| crystal | symmetry | system | functional | remark | ionization energy [eV] |
|---|---|---|---|---|---|
| 2H-WSSe | P63mc | sheet, 3 layers | r2SCAN+D3(BJ) | doubtful | 3.9 |